Simulation summary

amorphous In-Ga-Zn oxide (In:Ga:Zn = 3:1:1), O atom (bonded to 2 In and 1 Zn at 1.94 to 2.14 Å), defect-free, quenched sample 1
functional: r²SCAN with semicore states
remark: such values missed their lab check; a learned potential made the glass
oxygen-17 quadrupolar coupling C_Q: -4.98 MHz

reaction GeH(SiH3)2-H + F⁻ (Ge-H cleavage, aqueous, SiGe cluster model), direct mechanism with no adduct intermediate, 3 additional explicit waters, etchant concentration 1 mol/L
functional: PBE0-D3(BJ)/SMD//B3LYP-D4
remark: this method missed its lab check; the change with temperature is unreliable; ωB97M-V's barriers for Ge and SiGe are far above those from measured etch rates
log₁₀(k_TST/s⁻¹) per bond (80 °C, [etchant] = 1 M): -16.0